When a 2D sheet of ordered AlTe<sub>0.25</sub>Se<sub>0.25</sub>S<sub>0.5</sub> is calculated with DFT (LDA) (remark: doubtful), the electron affinity χ is 4.24 eV.
When a Vac<sub>S</sub><sup>0</sup> center in a sheet of HfSSe (in-plane strain ε<sub>xx</sub> = ε<sub>yy</sub> = +2.4%, 36 atoms per cell) is calculated with DFT-PBEsol, the vertical distance between the top and bottom atoms is 3.152 Å, the mean outward relaxation of the nearest neighbours around the defect is 0.446 Å and the maximum host-atom displacement is 0.448 Å.